At the r2SCAN+rVV10 level, an O atom (in a molecule with no bond to the surface; bonded to P; accepting 2 H bonds from O) of intact adsorbed BuPO3H2 on hydroxyl-covered (0001) face of alpha-Al2O3 bearing 15.3 bridged OH groups per square nanometre (coverage 0.73 per nm²) shows an interatomic distance between bonded O and P atoms of 1.50 Å, a length of the shortest hydrogen bond accepted from O (H to acceptor) of 1.90 Å and a height above the topmost non-hydrogen atom of the adsorbate-free surface of 2.3 Å.